r2SCAN+U predicts that HgZnNiF$_{6}$ (P-31c, no. 163) has a largest spin moment within a sphere of 1.75 μB.
r2SCAN+rVV10 predicts that AgBi$_{2}$Cl$_{8}$ (P-1, no. 2) has a largest spin moment within a sphere of 0.36 μB.
DFT-r2SCAN predicts that Mg$_{2}$VRh$_{5}$B$_{2}$ (P4/mbm, no. 127) has a largest spin moment within a sphere of 0.66 μB and a best other order less best altermagnet of -0.6 meV per magnetic atom.
r2SCAN+U gives BaYCuCoO5 (P4mm) a largest spin moment within a sphere of 2.72 μB.
r2SCAN+rVV10 gives Rb2MnZr2Se6 (C2/m) a largest spin moment within a sphere of 4.41 μB.
DFT-r2SCAN gives MnGe2 (C2/m) a largest spin moment within a sphere of 2.95 μB.
r2SCAN+U predicts that Mg2V3O8 (C2/m) has a largest spin moment within a sphere of 0.81 μB.
r2SCAN+U gives Rb$_{2}$NpI$_{4}$Cl$_{2}$ (C2/m, no. 12) a largest spin moment within a sphere of 2.94 μB.
DFT-r2SCAN gives Mn$_{3}$Fe$_{5}$ (Pmm2, no. 25) a largest spin moment within a sphere of 3.26 μB.
r2SCAN+U predicts that La$_{2}$CoHfO$_{6}$ (P2$_{1}$/c, no. 14) has a largest spin moment within a sphere of 2.63 μB and a best other order less best altermagnet of -2.4 meV per magnetic atom.
r2SCAN+U gives InVO$_{2}$ (C2/m, no. 12) a largest spin moment within a sphere of 1.51 μB.
DFT-r2SCAN gives La2Cr3Si4 (P21/c) a largest spin moment within a sphere of 2.98 μB and a best other order less best altermagnet of -110 meV per magnetic atom.
r2SCAN+rVV10 predicts that CrPSe3S (C2/m) has a largest spin moment within a sphere of 2.79 μB.
DFT-r2SCAN gives Y$_{3}$Fe$_{2}$Si$_{3}$ (Cmcm, no. 63) a largest spin moment within a sphere of 2.36 μB and a best other order less best altermagnet of -55 meV per magnetic atom.
r2SCAN+U+rVV10 gives NaCoCl3 (C2/c) a largest spin moment within a sphere of 2.58 μB and a best other order less best altermagnet of 0.0 meV per magnetic atom.
DFT-r2SCAN gives Pd2NiAl (Fmmm) a largest spin moment within a sphere of 0.53 μB.